* Co-Ru-Al compound Co$_2$RuAl$_4$ (space group R3m, #160): r²SCAN D$_{calc}$ 5.720 g/cm3, mean nearest-neighbor separation 2.506 Å, lattice parameter a 2.754 Å, unit-cell parameter c 43.35 Å, average Co-site bond length (12 nearest neighbors) 2.625 Å
* CaCdC2O6 (space group R-3): r²SCAN D$_{calc}$ 3.786 g/cm3, mean nearest-neighbor separation 1.500 Å, lattice parameter a 4.993 Å, unit-cell parameter c 16.61 Å, average Cd-site bond length (6 nearest neighbors) 2.312 Å
* tin cadmium selenide SnCdSe$_2$ (space group P3m1, #156): r²SCAN D$_{calc}$ 4.942 g/cm3, mean nearest-neighbor separation 2.728 Å, lattice parameter a 4.308 Å, unit-cell parameter c 24.40 Å, average Sn-site bond length (4 nearest neighbors) 2.927 Å
* lead chromium fluoride PbCrF$_6$ (space group I4/m, #87): r²SCAN D$_{calc}$ 4.310 g/cm3, mean nearest-neighbor separation 1.896 Å, lattice parameter a 5.816 Å, unit-cell parameter c 8.503 Å, average Cr-site bond length (6 nearest neighbors) 1.828 Å